Calculated properties

| formula | space group | method | remark | result |
|---|---|---|---|---|
| MgCd2Te3 | Cc | r²SCAN+rVV10 | - | largest {hkl} Wulff area fraction 33 %; ECS sphericity 0.90 |
| orthorhombic Sc3As2Se | Immm, No. 71 | r2SCAN meta-GGA | 100% if the elements aren't told apart | largest {hkl} Wulff area fraction 66 % |
| triclinic Fe8Co2Ge | P-1, No. 2 | r2SCAN meta-GGA | 38% if the elements aren't told apart | largest {hkl} Wulff area fraction 10 % |
| orthorhombic Ti5ON4 | Immm, No. 71 | r2SCAN meta-GGA | 88% if the elements aren't told apart | largest {hkl} Wulff area fraction 62 % |
| triclinic Ni7PdSi8 | P-1, No. 2 | r2SCAN meta-GGA | 20% if the elements aren't told apart | largest {hkl} Wulff area fraction 10.8 % |
| Sc3ZrN4 | Cmmm | r2SCAN meta-GGA | 100% if the elements aren't told apart | largest {hkl} Wulff area fraction 67.2 % |
| orthorhombic Sc5AsS4 | Immm, No. 71 | r2SCAN meta-GGA | 100% if the elements aren't told apart | largest {hkl} Wulff area fraction 67 % |
| orthorhombic Sc5Sb4Se | Immm, No. 71 | r²SCAN+rVV10 | 100% if the elements aren't told apart | largest {hkl} Wulff area fraction 67 % |
| monoclinic Mn4FeGe | C2/m, No. 12 | r2SCAN meta-GGA | 45% if the elements aren't told apart | largest {hkl} Wulff area fraction 24 % |
| orthorhombic Y2Ga3Ge | Pmm2, No. 25 | r²SCAN+rVV10 | 82% if the elements aren't told apart | largest {hkl} Wulff area fraction 54 % |
| monoclinic Fe3Ni8 | C2/m, No. 12 | r2SCAN meta-GGA | 69% if the elements aren't told apart | largest {hkl} Wulff area fraction 35 % |
| tetragonal TiW7 | P4/mmm, No. 123 | r2SCAN meta-GGA | 55% if the elements aren't told apart | largest {hkl} Wulff area fraction 35.5 % |